TM run on MnS2 (manganese disulfide), substitutional As impurity at the S site in a sheet, 1 in 24 (remark: doubtful: the moment doesn't fit the electron count, so bands are partly filled on this k-mesh) finished: net spin magnetization integrated over the cell = 35.25 Bohr magnetons, largest local spin magnetic moment μ_spin = 2.975 Bohr magnetons
N12 run on BeCd3S4 [No. 215], substitutional Sb impurity at the S site, 1 in 16 finished: net spin magnetization integrated over the cell = 1 Bohr magnetons, largest local spin magnetic moment μ_spin = 0.196 Bohr magnetons